DFT results

MgScInSiO6 (R3), on the lattice of MgAlInSiO6 by HSE12s => electron effective mass 0.46 m_e
NaInSnTe4 (I-4) by r²SCAN => electron effective mass 0.48 m_e
Co4P4Se3S (R3) by HLE16 (remark: doubtful) => electron effective mass 3.73 m_e
ZrHf2GeO8 (P-42m, tetragonal) by GGA-PBEsol => electron effective mass 1.43 m_e
Ag3P (Pm-3m) by TASK => electron effective mass 0.30 m_e
Ca2PtO4 (Cmmm), at 6 GPa by GGA-PBEsol => electron effective mass 1.11 m_e
Ge (P43212, tetragonal), (001) plane strained biaxially by +1%, remaining dimensions unchanged by HSE => electron effective mass 0.10 m_e [measured: unstrained Ge (Fd-3m): electron mass = 1.64 m_e (heavy electrons (larger of two masses))]
monoclinic Cu2SiS3 (Cc, monoclinic), (001) in-plane biaxial strain of -1.5% by HSE12 => electron effective mass 0.31 m_e
PtSnS4 (P2/m, monoclinic) by optB88-vdW => electron effective mass 0.50 m_e
Ga2In2GeO8 (C2/m, monoclinic), (001) in-plane biaxial strain of -2% by PBEsol+D3 => electron effective mass 0.24 m_e
GaInSTe (Ima2, orthorhombic) by r²SCAN => electron effective mass 0.28 m_e
Na2SeS (P63mc) by HSE => electron effective mass 0.43 m_e
Cs2ScI5 (P4/mmm), -0.75% uniaxial strain along [001] by optB86b-vdW (remark: doubtful) => electron effective mass 2.94 m_e
HgRb2Cs2Sb2 (R-3m, rhombohedral), (0001) in-plane biaxial strain of +2% by GGA-PBEsol => electron effective mass 0.26 m_e
BaSrAu2S2Cl2 (P4mm) by TM => electron effective mass 0.31 m_e
CAuClSe (Cmcm, orthorhombic), (010) in-plane biaxial strain of -1% by r2SCAN+rVV10 => electron effective mass 0.82 m_e